Compound; Space group; Functional; Hole effective mass mh* harmonically averaged over directions [m_e]; G_VRH [GPa]; VRH Young's modulus [GPa]
SnGe2Si3N8; C2/m; DFT (PBEsol); 0.647; 187.1; 451.0